tetragonal Pd2AuZn (No. 123), neutral point defect Au_Zn, pure-element reservoirs, 32-atom supercell by PBEsol => E_form 1.26 eV
hexagonal YTaN2 (No. 194), point defect La_Y, 1/8 substitution by r²SCAN => energy of substitution 1.65 eV